| Compound | Space group | Case | Theory | Remark | Result |
|---|---|---|---|---|---|
| Au4CuZnGa2 | P4/mmm, no. 123 | - | BLYP | doubtful: it includes the strain energy of another functional's geometry | formation energy from the elements 0.01 eV per atom |
| Sc2S2Te | Immm, no. 71 | +3% biaxial strain in the (001) plane, other dimensions held | r2SCAN meta-GGA | - | directional harmonic mean hole mass ⟨1/m_h*⟩⁻¹ 0.322 m₀; E_strained − E_unstrained 20.32 meV per atom; mean in-plane stress σ_∥ (positive = tensile) 4.144 GPa |
| CdBe3S3Se | Pmm2, no. 25 | - | r2SCAN meta-GGA | - | V/N 17.5 Å³ per atom |
| Ni2AgIn2 | P3m1, no. 156 | - | MACE-MPA-0 (machine-learned potential) | - | V/N 17.7 Å³ per atom |
| NbSe2 | P63/mmc | - | r2SCAN+D3(BJ) | - | electronic DOS in a window of about ±0.4 eV centered on the Fermi energy 0.606 states/eV per atom |
| Pb3Au2Hg2Sb4 | P-3m1, no. 164 | on the lattice of Ca3Au2Hg2Sb4 | DFT (PBEsol) | doubtful: the average over energy may be far from the value at the Fermi level itself, and can even change the other way | electronic DOS in a window of about ±0.4 eV centered on the Fermi energy 0.341 states/eV per atom |
| In8N3As4Bi | P3m1, no. 156 | - | PET-OMAD-S (machine-learned potential) | without LO-TO splitting | highest-frequency Γ mode without LO–TO splitting 503 cm⁻¹ |
| Ir3GaGe2 | P6/mmm, no. 191 | - | DFT (PBEsol) | - | bulk modulus K 200 GPa |
| AlTiTaO6 | P42nm | - | r2SCAN meta-GGA | - | formation energy from the elements -3.27 eV per atom |
| Sn2Ge2As3P | C2 | - | MACE-MPA-0 (machine-learned potential) | - | V/N 25.9 Å³ per atom |
| C34H28N4 | C2/m, no. 12 | - | r2SCAN+D3(BJ) | - | calculated band-gap energy 1.02 eV |
| MgScTi4Ni6 | I4/mmm | -2.4% uniaxial strain along [110], other dimensions held | r2SCAN meta-GGA | - | electronic DOS in a window of about ±0.4 eV centered on the Fermi energy 0.927 states/eV per atom; E_strained − E_unstrained 5.606 meV per atom; uniaxial tensile stress (negative in compression) -4.829 GPa |
| MgZnC | P-43m, no. 215 | - | HSE06 hybrid DFT | - | formation energy from the elements 0.40 eV per atom |
| MnPd2Pt9 | P4/mmm, no. 123 | - | DFT (PBEsol) | - | transverse elastic wave velocity in the polycrystal 2.093 km/s; Debye temperature derived from elastic moduli 286.0 K |
| VMo2TaSe8 | P3m1, no. 156 | +0.75% uniaxial strain along [11-20] | rev-vdW-DF2 | - | calculated band-gap energy 0.00 eV |
| AgMnInTe3 | Cm, no. 8 | spins up-up-down | B3LYP | - | calculated band-gap energy 1.60 eV |
| C4Cl3CoO4Ge | R3 | at 0.5 GPa | rVV10 | doubtful | directional harmonic mean hole mass ⟨1/m_h*⟩⁻¹ 7.126 m₀ |
| Ag3BiSe4 | C2/m | - | HSE06 hybrid DFT | doubtful: it includes the strain energy of another functional's geometry | formation energy from the elements -0.13 eV per atom |
| Ti4CoHg3 | P4/mmm, no. 123 | - | HSE06 hybrid DFT | - | calculated band-gap energy 0.00 eV |
| Mn2CoZn | F-43m, no. 216 | - | DFT-LDA | not the ground state; doubtful | V/N 10.9 Å³ per atom |
| CaLuSi2 | Amm2, no. 38 | - | HSEsol | - | V/N 21.1 Å³ per atom |
| VO2 | I4_1/a, no. 88 | on the lattice of NbO2 | DFT (PBEsol) | - | electronic DOS in a window of about ±0.4 eV centered on the Fermi energy 0.572 states/eV per atom; spin polarization ratio near the Fermi energy 96.44 %; highest Gamma-point phonon wavenumber of the calculated cell 666.8 cm⁻¹ |
| ZnHg4Se2Te3 | I-4m2 | +1% biaxial strain in the (001) plane, other dimensions held | MACE-MPA-0 (machine-learned potential) | - | E_strained − E_unstrained 1.692 meV per atom; mean in-plane stress σ_∥ (positive = tensile) 0.803 GPa |
| Zr6C2N | P-31m, no. 162 | - | HSE06 hybrid DFT | - | V/N 16.9 Å³ per atom |
| CeSF | P63/mmc | - | PBEsol+SOC | - | net magnetic moment μ 0.30 μB/atom |
| LuCuSSe | C2/m, no. 12 | - | r2SCAN meta-GGA | - | ρ 6.877 g cm⁻³; average nearest-neighbor distance ⟨d_NN⟩ 2.436 Å; lattice parameter a 14.15 Å; length of lattice vector b 3.885 Å; c 6.837 Å; ∠(a, c) of the conventional cell 116.1 degrees |
| Cu2Li2MoO4 | C2/m, no. 12 | - | r2SCAN meta-GGA | - | formation energy from the elements -1.32 eV per atom |
| Mn5NiCo6 | Cmmm | - | r2SCAN meta-GGA | - | formation energy from the elements -0.10 eV per atom |
| Ru3Ni2Al5 | P2/m, no. 10 | +0.75% biaxial strain in the (001) plane | r2SCAN meta-GGA | - | lattice parameter a 6.521 Å; length of lattice vector b 3.045 Å; c 6.458 Å; ρ 7.193 g cm⁻³; average nearest-neighbor distance ⟨d_NN⟩ 2.511 Å; min. Ni–1NN distance 2.509 Å |
| KTiF2Cl2 | P4/mmm | - | r2SCAN meta-GGA | - | V/N 21.1 Å³ per atom |
| PbGe4S3Te2 | I4mm, no. 107 | - | HSE06 hybrid DFT | - | calculated minimum direct band gap 0.383 eV |
| Ti4CrN4 | I4/m, no. 87 | - | r2SCAN meta-GGA | - | electronic DOS in a window of about ±0.2 eV centered on the Fermi energy 0.396 states/eV per atom; spin polarization ratio near the Fermi energy -20.90 %; highest spin magnetic moment among all atomic sites 2.026 μ_B |